DFT results

AlHMe2 adsorbed on α-quartz SiO2(0001) with 9.7 geminal silanols per nm², coverage 0.70 per nm², intact by r²SCAN+rVV10 (remark: this method missed its lab check; counts from the monomer, though the vapour can be largely dimers) → energy of adsorption, negative when adsorption is favorable -1.23 eV